{"compound": "ZnAu2SnS4 (zinc gold tin sulfide)", "space_group": "C2/m", "method": "DFT (r2SCAN)", "enthalpy of formation [eV per atom]": -0.4}
{"compound": "Zr2InN MAX phase", "method": "r2SCAN+rVV10", "shear elastic modulus [GPa]": 89, "elastic modulus [GPa]": 221}